Calculations on O/Rh(100) (1.7 × 10¹⁴ O atoms/cm², lowest-energy position) with BEEF-vdW on rescaled rev-vdW-DF2 geometries (remark: the same calculation in rev-vdW-DF2 missed its lab check on pure metals) yield an O adsorption energy E_ads referenced to gas-phase H₂O minus H₂ (negative values are exothermic) of 0.45 eV.
Calculations on atomic S on the Pt(111) surface (2.1 S atoms/nm², most stable site) with rev-vdW-DF2 (remark: this method missed its lab check on pure metals) yield a S adsorption energy E_ads referenced to gas-phase H₂S minus H₂ (negative values are exothermic) of -2.08 eV.